Calculated properties

## LaAuGa2Al (space group Imm2)
DFT (r2SCAN) results
width of hyperbolic range: 0.00 eV
mean interband ε2 from 800 to 2500 nm: 36

## Au₅Sr₂Ge (space group I4mm)
DFT (r2SCAN) results
width of hyperbolic range: 0.00 eV
mean interband ε2 from 800 to 2500 nm: 38

## Ca3Pt4Ge4 (space group Immm)
DFT (r2SCAN) results
width of hyperbolic range: 0.51 eV
mean interband ε2 from 800 to 2500 nm: 36

## In₃Pd₂Ir (space group Cmmm)
DFT (r2SCAN) results
width of hyperbolic range: 0.00 eV
mean interband ε2 from 800 to 2500 nm: 25

## YZr2Cu (space group Immm)
DFT (r2SCAN) results
width of hyperbolic range: 0.00 eV
mean interband ε2 from 800 to 2500 nm: 34

## Al₄PdTi₃ (space group P4/mmm)
DFT (r2SCAN) results
width of hyperbolic range: 0.00 eV
mean interband ε2 from 800 to 2500 nm: 35

## Al₃Zn₄MgLa₂ (space group P-4m2)
DFT (r2SCAN) results
width of hyperbolic range: 0.00 eV
mean interband ε2 from 800 to 2500 nm: 27

## Zn₃Ag₂La (space group P6/mmm)
DFT (r2SCAN) results
width of hyperbolic range: 0.00 eV
mean interband ε2 from 800 to 2500 nm: 38

## Nb₂CS MAX phase
DFT (r2SCAN) results
width of hyperbolic range: 0.00 eV
mean interband ε2 from 800 to 2500 nm: 47

## InPd₂Mg₂Sc₅ (space group P4/mbm)
DFT (r2SCAN) results
width of hyperbolic range: 0.00 eV
mean interband ε2 from 800 to 2500 nm: 34

## In₂Pt₈P (space group P4/mmm)
DFT (r2SCAN) results
width of hyperbolic range: 0.00 eV
mean interband ε2 from 800 to 2500 nm: 37

## In₃NiMg₂ (space group Cmcm)
DFT (r2SCAN) results
width of hyperbolic range: 0.00 eV
mean interband ε2 from 800 to 2500 nm: 48

## GaNi₃Sr₂Ge₄ (space group P-4m2)
DFT (r2SCAN) results
width of hyperbolic range: 0.00 eV
mean interband ε2 from 800 to 2500 nm: 31

## Zn₃FeZr₂ (space group R-3m)
DFT (r2SCAN) results
width of hyperbolic range: 0.00 eV
mean interband ε2 from 800 to 2500 nm: 37

## PdTa₂Hf₂ (space group I4/mmm)
DFT (r2SCAN) results
width of hyperbolic range: 0.00 eV
mean interband ε2 from 800 to 2500 nm: 46

## Rh₅Hf₆Mg (space group Immm)
DFT (r2SCAN) results
width of hyperbolic range: 0.00 eV
mean interband ε2 from 800 to 2500 nm: 50